cubic NiAl (nickel monoaluminide) (Pm-3m), solute Re atoms, element-rich limits at μ_i = μ_i(pure element) or where a vacancy formation energy reaches zero, other compounds neglected; PBEsol on r2SCAN geometries (remark: the same calculation in r2SCAN missed its lab check; this route is in doubt); activation energy for Al-vacancy-mediated diffusion at equilibrium under Ni-rich conditions, referenced to the most stable site 2.87 eV; activation energy for Al-vacancy-mediated diffusion at equilibrium under Al-rich conditions, referenced to the most stable site 6.03 eV